{"compound": "gaseous SeH(tBu)", "system": "name: (tert-butyl)hydridoselenium", "method": "B2GP-PLYP-D3(BJ)//ωB97X-D3(BJ)", "vertical ionization energy [eV]": 8.56}
{"compound": "gaseous B(NH2)", "system": "name: amidoboron", "method": "CCSD(T)//ωB97X-D3(BJ)", "vertical ionization energy [eV]": 9.14}